Calculations on a free-standing (100) slab of tetragonal (P42/nmc) HfO<sub>2</sub> with 8 cation layers (indexed on a 3.6 × 3.6 × 5.2 Å cell, with 1 NH3 taken up on each face per 37 Å² cell) with r2SCAN+rVV10 (remark: not checked against measurements; it may have no barrier to the lower form; sensitive to the arrangement of H; only metastable; the k-mesh can miss a band edge) yield an EA (bulk band edge, mean of both faces) of 1.10 eV.
With one-shot HSE06 on r2SCAN+rVV10 orbitals and geometries, we obtain for a freestanding Hf<sub>0.5</sub>Zr<sub>0.5</sub>O<sub>2</sub> membrane with (010) faces and 6 cation layers, derived from the polar oIII polymorph (Pca2_1) (polar axis c, Hf and Zr in alternate planes, with 2 NH3 taken up on each face per 27 Å² cell) (remark: not checked against measurements; sensitive to the arrangement of H; the k-mesh can miss a band edge) an EA (bulk band edge, mean of both faces) of -0.53 eV.
Calculations on an m-ZrO<sub>2</sub> (001) slab in vacuum (P21/c, 6 cation layers) (with 2 HCl taken up on each face per 27 Å² cell) with HSE06 on r2SCAN+rVV10 geometries (remark: not checked against measurements; sensitive to the arrangement of H; the k-mesh can miss a band edge) yield an EA (bulk band edge, mean of both faces) of 4.51 eV.